Simulation summary

compound & case & theory & remark & result \\
\hline
MoI$_{3}$ + SiH$_{3}$I abstraction channel of the gas-phase MoI$_{4}$ + SiH$_{3}$ reaction & - & ωB97M-V//ωB97X-D3(BJ) & - & Eckart tunneling factor at the highest transition state (100 °C) 1; Eckart tunneling factor at the highest transition state (200 °C) 1; Eckart tunneling factor at the highest transition state (300 °C) 1; Eckart tunneling factor at the highest transition state (400 °C) 1 \\
subsurface interstitial N under the Al-terminated θ-CuAl2(001) surface & the most weakly bound atom of an adsorbed layer of 5.5 N atoms/nm² (4 per cell), with the others left on the surface, most stable site 2.15 to 4.3 Å deep & rev-vdW-DF2 & - & vibrational frequency of N in the fixed host (lowest of three modes) 513 cm⁻¹; vibrational frequency of N in the fixed host (middle of three modes) 519 cm⁻¹; vibrational frequency of N in the fixed host (highest of three modes) 542 cm⁻¹ \\
SiH$_{3}$SiH$_{2}$SiH$_{2}$(ads) → SiH$_{3}$SiH$_{2}$(ads) + SiH$_{2}$(ads) on Mo$_{3}$Si(110) with Si termination & - & RPBE//rev-vdW-DF2 & an adsorbate has partly split; further bonds break past the saddle & activation barrier from the adsorbed reactant 0.47 eV \\
dissociation of adsorbed CHC into C2* and H* on Si-terminated NiSi$_{2}$(111) & - & rev-vdW-DF2 & - & C-H distance in the transition state (breaking bond) 1.48 Å; magnitude of the transition state's imaginary frequency (rigid slab) 1247 cm-1; net Bader charge on the adsorbate in the transition state -1.77 e; zero-point correction to the forward barrier -0.15 eV \\
α-cristobalite SiO2(101) with 4.9 single silanols per nm² & etch step (*O)3Si(OCH3) + H2O(g) → (*O)3Si(OH) + CH3OH(g) (H2O replacing OCH3), 1.63 nm² cell & r2SCAN+rVV10 & this method missed its lab check on barriers & activation barrier (from the adsorbed state) 1.58 eV; transition-state energy (relative to the separated reactants) 0.85 eV; reverse barrier (from the adsorbed products) 1.40 eV \\
adsorption structure of NO on bare, non-hydroxylated m-ZrO$_{2}$($\bar{1}$11) & 0.75 intact molecules per nm² & r2SCAN+rVV10 & - & net Bader charge on the adsorbate -0.02 e; vacuum level shift on adsorption -0.15 eV; magnitude of the adsorbate's Hirshfeld spin moment 0.92 μB \\
hydroxylated anatase TiO$_{2}$(001) surface with a terminal OH density of 4.7 nm⁻² & reaction O-H* + Hf(NMe2)4 → O-Hf(NMe2)3* + HNMe2 (first ligand exchange), A = 1.28 nm² per surface cell & rev-vdW-DF2//r2SCAN+rVV10 & not checked against measurements & reaction energy (from the separated reactants to the separated products) -1.54 eV; reaction energy (from the separated reactants to the adsorbed products, before desorption) -2.01 eV; desorption energy of the gaseous product 0.47 eV \\
amorphous AlOF & reaction AlCl3* → Al vacancy + AlCl3(g) at a top Al atom (originally bonded to 4 F and 2 O), in a rebuilt form of the surface, 1.39 nm² cell & HSE06-D3(BJ)//r2SCAN+rVV10 & not checked against measurements; a state may be metastable; one site of one small amorphous model & desorption energy of the etch product 4.72 eV \\
MFM capacitor at V = 0 (film: Pca21 HfO$_{2}$ (111), both electrodes: MoN (0001) with N termination) & 6 cation layers, mismatch taken up by straining the NiAs-type MoN, abrupt interfaces, no domain walls, P = 0 taken at cubic fluorite & PBEsol with a finer k-mesh on r2SCAN+rVV10 geometries & the same calculation in HSE06 missed its lab check; the electrode is strained by up to 5.9%; an electrode reconstructed & electron barrier (interface that the polarization points away from) 2.96 eV; electron barrier (interface that the polarization points toward) 2.77 eV; hole barrier (interface that the polarization points away from) 1.38 eV; hole barrier (interface that the polarization points toward) 1.56 eV \\
the Σ5 (310)[001] symmetric tilt grain boundary in CsCl-type RhAl & - & LAK + Landauer transport & the same calculation in r2SCAN missed its lab check on pure metals' clean boundaries & specific resistance 2.26 fΩ m²; mean electron reflection probability 49.7 %; Landauer conductance per area 0.2196 ×10¹⁵ S/m² \\
AlMe2Cl adsorbed on GaN(0001), with H on three in four of the top Ga atoms & 0.95 intact molecules per nm² & r2SCAN+rVV10 & the slab has an unscreened polarization field; a bond of the surface opens & net Bader charge on the adsorbate 0.24 e; vacuum level shift on adsorption -0.86 eV \\
ionization of neutral VO$_{2}$Cl(H$_{2}$O)$_{3}$ in water yielding the VO$_{2}$Cl(OH)⁻ anion, H⁺ and 2 H$_{2}$O & - & LC-ωPBE-D3(BJ)/SMD//B3LYP-D4 with no outer waters and a literature proton hydration energy & the same calculation in ωB97M-V/SMD missed its lab check; the method's mean absolute error on like measurements is 4.1 log units & pKa at 25 °C -5.8 \\